Computed values

## CoAl2O4 (Fd-3m)
Boltzmann equation in r²SCAN+U results
mean width of the phonons, as a share of their frequency, in r2SCAN+U at 300 K: 0.8 %

## Mg2Te3Zn (Cmc2_1)
DFT-HSE06 results
calculated least direct gap: 2.96 eV
calculated band gap with spin-orbit coupling: 2.67 eV

## Ba2GeLi (R3m)
rev-vdW-DF2 results
volume: 40.2 Å³ per atom

## Cr2O6U (P-31m)
DFT-HSE06 results
highest vibration at Γ, without the longitudinal shift, in HSE06: 777 cm⁻¹
strength of the strongest infrared line in HSE06: 4240 km/mol per formula unit
strength per volume of all the infrared lines in HSE06: 114.56 km/mol per Å³
share of the strongest infrared line in the strength of all, in HSE06: 37 %

## BiMgO3 (R3)
DFT-HSE06 results
calculated band gap: 1.98 eV

## YZrO3 (C2)
DFT-r2SCAN results
net magnetic moment: 0.00 μB per atom

## O6VY3 (R-3)
r²SCAN+U results
formation energy: -3.60 eV per atom

## BrSb2Se (R-3m)
DFT-HSE06 results
remark: without spin-orbit coupling
calculated band gap: 0.21 eV

## zinc-blende beryllium polonide (F-43m)
phonons at Γ and the response to a field (r²SCAN) results
static permittivity, as AMSET was given it: 9.7
polar phonon's effective energy: 57 meV

## Hf4N3Sb (P6_3/mmc)
DFT-r2SCAN results
density: 13.00 g/cm³
energy above competing phases: 154 meV/atom
cohesive energy: 6.79 eV/atom
states at Fermi level: 0.34 per eV per atom

## Ca5TaN5 (Pbcm)
DFT-r2SCAN results
bulk modulus: 94 GPa

## Mg2N3Ta (Cmc2_1)
Boltzmann equation in r²SCAN results
share of the lattice thermal conductivity that is tunnelling between modes at 300 K by the Boltzmann equation in r2SCAN: 0.44 %
ratio of the best direction's lattice thermal conductivity to the worst's at 300 K by the Boltzmann equation in r2SCAN: 1.20
lattice thermal conductivity in its worst direction at 300 K by the Boltzmann equation in r2SCAN: 31.40 W/(m K)
mean width of the phonons, as a share of their frequency, at 300 K by the Boltzmann equation in r2SCAN: 0.59 %
mean lattice thermal conductivity at 300 K by the Boltzmann equation in r2SCAN: 33.73 W/(m K)
mean lattice thermal conductivity in r2SCAN at 300 K in grains of 20 nm: 7 W/(m K)

## Cd5S4Se (R3m), (11-20) face
r²SCAN+rVV10 results
ionization potential: 6.15 eV

## Sc3O4Cl (Cmcm)
DFT-r2SCAN results
electronic permittivity: 4.09
lowest optical vibration at Γ: 28 cm⁻¹
highest vibration at Γ, with the longitudinal shift: 733 cm⁻¹

## W2B (I4/m)
DFT-PBEsol results
bulk modulus: 349 GPa

## Zr3Co8Ga (R3m)
DFT-r2SCAN results
net magnetic moment: 0.78 μB per atom

## Bi3Ni2 (P6_3/mmc)
DFT-r2SCAN results
density: 10.97 g/cm³
cohesive energy: 3.20 eV/atom
states at Fermi level: 0.37 per eV per atom

## hexagonal Laves phase Co2Mg
DFT-r2SCAN results
mean ε2 of the transitions between bands from 800 to 2500 nm: 34.1
mean absorption of a small sphere in water from 700 to 1350 nm: 4.4 μm² per μm³
mean absorption of a small sphere in water from 400 to 700 nm: 18.0 μm² per μm³

## CuBS2 (I-42d)
r²SCAN+rVV10 with independent particles and HSE06's gap, at 589 nm results
birefringence at 589 nm, if that lies below the direct gap: 0.039
refractive index at 589 nm, if that lies below the direct gap: 2.83

## Ni2HfSb (P63/mmc), (10-13) surface, no spin
DFT-r2SCAN results
surface energy: 1.67 J/m²

## Fe9O10 (P-1)
DFT-HSE06 results
largest atomic moment: 3.94 μB
magnetisation: 0.00 T
lead of parallel spins over the best other order: -33 meV per magnetic atom
observed: Fe0.9O (alloy, Fm-3m): saturation magnetisation 0.251 T (298 K, anomalous ferromagnetic-like off-stoichiometric sputtered film, antiferromagnetic in bulk, SQUID magnetometry)

## O6Si2Zr (C2/c)
r²SCANh results
remark: without LO-TO splitting
highest zone-center phonon frequency: 1149 cm⁻¹

## BeCdS2 (I-42d), temperature: 300, mass of: Cd, mass: 200.6
Boltzmann equation in the hybrid HSE06, with Cd's mass set to 200.6 results
share of the lattice thermal conductivity that is tunnelling between modes at 300 K by the Boltzmann equation in HSE06, with one element's mass changed: 1.71 %
share of the heat-carrying phonons' scattering that is by four-phonon collisions at 300 K by the Boltzmann equation in HSE06, with one element's mass changed: 8.1 %
free path beyond which half of the heat is carried at 300 K by the Boltzmann equation in HSE06, with one element's mass changed: 242.8 nm
lattice thermal conductivity along a at 300 K by the Boltzmann equation in HSE06, with one element's mass changed: 8.66 W/(m K)
lattice thermal conductivity along b at 300 K by the Boltzmann equation in HSE06, with one element's mass changed: 8.66 W/(m K)
lattice thermal conductivity along c at 300 K by the Boltzmann equation in HSE06, with one element's mass changed: 6.23 W/(m K)

## Tb5Tl3 (I4/mcm)
DFT-r2SCAN results
formation energy: -0.46 eV per atom

## Cu6MnNbSe8 (F-43m)
Boltzmann equation in r²SCAN results
remark: without scattering by spins
ratio of the best direction's lattice thermal conductivity to the worst's at 300 K by the Boltzmann equation in r2SCAN: 1.00
lattice thermal conductivity in its worst direction at 300 K by the Boltzmann equation in r2SCAN: 4.98 W/(m K)
mean lattice thermal conductivity in r2SCAN at 300 K: 4.98 W/(m K)

## xenotime-type scandium(III) phosphate, (310) face
r²SCAN+rVV10 results
surface energy: 1.13 J/m²

## N4Ti2Zr (Pnma)
DFT-HSE06 results
calculated band gap: 1.45 eV

## LaCoSb2 (P4/nmm)
DFT-PBEsol results
density: 7.82 g/cm³
energy above competing phases: 40 meV/atom
states at Fermi level: 0.62 per eV per atom

## Co5Al3 (P4/mmm)
DFT-r2SCAN results
net magnetic moment: 0.67 μB per atom

## CMgTm2 (R-3m)
DFT-r2SCAN results
bulk modulus: 59 GPa

## orthorhombic LaYO3 (Pnma)
DFT-HSE06 results
calculated least direct gap: 6.34 eV

## stannum indium sulfide (In4SnS8) (R3m), temperature: 600, carriers: holes, doping: 19
DFT-r2SCAN results
ratio of the best axis's peak power factor with holes at 600 K by AMSET to the worst axis's at that doping: 1.4
peak figure of merit with holes at 600 K for an assumed lattice: 0.36
holes' deformation potential: 1.5 eV
electronic permittivity, as AMSET was given it: 6.5